According to optB88-vdW//r2SCAN+rVV10, the reaction O-H* + MoO2Cl2 → O-MoO2Cl* + HCl at a full inhibitor layer of butylamine (bound by BuNH2 + OH* → C4H10N* + H2O; 3.6 per nm²), less one molecule per cell, on amorphous Al2O3 with 7.2 OH/nm² (simulation cell cross-section 1.11 nm²) (remark: not checked against measurements; an unconfirmed saddle; one patch of a glass that a learned potential made; the slab has a lower form) has a transition-state energy referenced to the reactants at infinite separation of -0.55 eV and a reaction barrier from the adsorbed state of 0.69 eV. According to r2SCAN + a Boltzmann size-effect model, Hf2PbC (space group P63/mmc) ((11-20) top surface, current along [1-100], single crystal with fully diffuse surfaces) (remark: not checked against measurements; its bulk resistivity comes from a calculation that missed its lab check) has a line resistivity at 295 K (5 nm CD, aspect ratio 1) of 26.0 μΩ·cm, a line resistivity at 295 K (10 nm CD, aspect ratio 1) of 19.3 μΩ·cm and a line resistivity at 295 K (20 nm CD, aspect ratio 1) of 15.8 μΩ·cm. According to r²SCAN, Pb on Hf's site in HfO2 (space group P42/nmc) (remark: this charge state isn't settled) has a shortest Pb–O separation, defect charge +2 of 2.06 Å, a Pb dopant offset from the lattice site at q = +2 of 0.26 Å, a shortest Pb–O separation, defect charge 0 of 2.11 Å, a Pb dopant offset from the lattice site at q = 0 of 0.00 Å, a shortest Pb–O separation, defect charge -2 of 2.42 Å and a Pb dopant offset from the lattice site at q = -2 of 0.00 Å. At the rev-vdW-DF2//r2SCAN+rVV10 level, an inhibitor layer of isopropanol (bound by iPrOH → C3H7O* + H*, opening a bond of the surface) on NH2/NH-terminated amorphous Si3N4 (4.3 NH2/nm², 4.3 NH/nm²) (simulation cell cross-section 1.16 nm²) (remark: r2SCAN+rVV10 missed its lab check on layers' densities and losses; one more molecule would fit; one patch of a glass that a learned potential made; sensitive to the site; the slab has a lower form; this layer may not form) shows a saturation coverage, until sites run out or further molecules gain over 0.8 eV less than the first of 1.7 molecules per nm². According to r2SCAN+rVV10, polar orthorhombic (Pca21) HfO2 with Al on 6.25% of the cation sites and compensating vacancies on 1.56% of the O sites ((001) film at -1% biaxial strain, one quasi-random Hf30Al2O63 cell) has a V per cation of 32.38 Å3, a ⟨δ_polar⟩ of the anions from fluorite sites of 0.252 Å and an in-plane film stress, averaged over the two in-plane directions (tensile > 0) of -4.5 GPa. According to ωB97X-D3(BJ), gaseous PhCOOH⁻ (doublet, anion of: benzoic acid) has an OH group Hirshfeld spin population of 0.03, a lowest Hirshfeld spin population on one C atom that bears no H of 0.13, a highest Hirshfeld spin population on one C atom that bears no H of 0.17, a Hirshfeld spin population on the O atom not bonded to H of 0.14, a lowest spin population on any one CH group from Hirshfeld analysis of -0.01 and a highest spin population of a single CH unit from Hirshfeld analysis of 0.25. At the LAK level, an a-HfO2 dielectric layer contacted on both sides by Pt(111) (interface (1)) (remark: one small model of the interface; run without spin; the same calculation in HSE06 failed its lab check on electron barriers) shows a barrier for holes between the metal Fermi level and the oxide valence band edge of 1.82 eV. According to B3LYP-D4/C-PCM with no outer waters, aqueous [Fe(CN)(H2O)5]²⁺ (octahedral, sextet, ligand bound by 1 C; ligand, in any protonation state: cyanide) has a highest harmonic vibrational frequency of 3805 cm^-1. According to transition-state theory on r2SCAN+rVV10, the reaction MoCl5 → MoCl4* + Cl* on bare WC(0001), ending in W (0.88 nm² cell, gas at 10 Pa) (remark: this method missed its lab check on sticking probabilities; a lower, reacted state exists; an upper limit; no saddle was found) has a log10 γ (γ = reaction probability per collision) at 250 °C of 0.0. According to ωB97M-V//ωB97X-D3(BJ), gaseous RhH2Cl⁻ (anion of: chlorodihydridorhodium) has a multiplicity of the electronic ground state of 2. According to r2SCAN+rVV10, wurtzite Al0.67Sc0.33N with As on 4.17% of the anion sites (stress-free, one quasi-random Al32Sc16N46As2 cell) has a crystal density of 3.459 g/cm^3, an effective polar phonon frequency perpendicular to the c axis of 586 cm^-1 and a c-axis effective polar phonon wavenumber of 497 cm^-1. At the r2SCAN+rVV10 level, Gd-doped monoclinic ZrO2 (P21/c) with Gd on 6.25% of cation sites and charge-compensating vacancies on 1.56% of O sites (coherent with the (001) plane of the polar phase at 0% biaxial strain, in its own most stable orientation, one SQS supercell (Zr30Gd2O63)) shows an effective CN of Gd of 6.8, a mean Gd bond length of 2.295 Å, an effective CN of Zr of 6.6, a mean Zr bond length of 2.137 Å, an effective CN of O of 3.4 and a mean O bond length of 2.143 Å.